{"formula": "Ca2NF", "sg": "No. 227", "case": "at 300 K", "xc": "r²SCAN", "frequency below which heat is carried (50%) [cm-1]": 59, "frequency below which heat is carried (90%) [cm-1]": 280}
{"formula": "CoP3", "sg": "Im-3", "case": "electrons", "xc": "HSE06 + SOC", "Seebeck coefficient at 900 K (doping 1e+18 per cm³) [μV/K]": 46, "Seebeck coefficient at 900 K (doping 1e+19 per cm³) [μV/K]": -32, "Seebeck coefficient at 900 K (doping 1e+20 per cm³) [μV/K]": -270, "Seebeck coefficient at 900 K (doping 1e+21 per cm³) [μV/K]": -152}
{"formula": "Sr2YOsO6", "sg": "P21/c", "xc": "r²SCAN", "rms displacement along one axis at 298 K (Sr) [Å]": 0.088, "rms displacement along one axis at 298 K (Y) [Å]": 0.061, "rms displacement along one axis at 298 K (Os) [Å]": 0.051, "rms displacement along one axis at 298 K (O) [Å]": 0.089}
{"formula": "3R-WS2", "sg": "R3m", "xc": "r2SCAN+rVV10 and r2SCAN", "remark": "signs depend on the cell's orientation", "piezoelectric strain coefficient (d15) [pC/N]": 0.7, "piezoelectric strain coefficient (d22) [pC/N]": -1.8, "piezoelectric strain coefficient (d31) [pC/N]": -0.1, "piezoelectric strain coefficient (d33) [pC/N]": 1.8}